r2SCAN molecular dynamics gives the recoil ejection of Cl from the surface of copper (110) (clean starting surface, added chlorine coverage 5.6 nm⁻²) (outermost Cl atom with 2 Cl-Cu bonds to the surface, recoil along the outward surface normal, 0.72 nm² cell, 0 K) (remark: not checked against measurements) an estimated outward kinetic energy of the ejected Cl atom after a recoil of 4.052 eV of 0.15 eV and an estimated outward kinetic energy of the ejected Cl atom after a recoil of 5.435 eV of 1.60 eV.
r2SCAN on r2SCAN+rVV10 geometries gives an N atom (bonded to 2 H and C, and to Ti of the surface) of intact adsorbed aniline on hydroxylated anatase TiO2(001) surface (4.7 terminal OH/nm²) (θ = 0.78 nm⁻²) (remark: the real surface's full reconstruction is left out) a N Bader charge (ground state) of -1.25 e, a final-state partial charge on N from Bader analysis, including the charge of the core hole of -1.34 e and a gain in QTAIM electron population of the adsorbate due to the core hole (exaggerates the charge transfer) of 0.18.
DFT-PBEsol gives the band of the O-H stretch of OH bonded to Sn (one mode per cell) at the reacting site after the step Sn-O-H* + HfCl4 → Sn-O-HfCl3* + HCl (earlier: SnCl4 binds at O-H and loses Cl as HCl, then H2O replaces the grafted group's Cl with OH, releasing HCl (three times)) on hydroxylated α-cristobalite SiO2(101) (single silanols, 4.9 OH/nm²) (A_cell = 1.6 nm²) (remark: the product may have lower forms) a mean bond distance of the stretching bonds of 0.974 Å.
DFT-PBEsol predicts that perovskite CaTiO3 with 1 Bi for Ca and 1 Na for Ca in 8 formula units (lowest arrangement found, stress-free, space group Pm, pseudocubic axes a ≤ b ≤ c) (remark: not checked against measurements) has an a of 3.804 Å, a unit cell parameter b of 3.813 Å, a c of 3.829 Å and a V_cell/Z of 55.52 Å^3.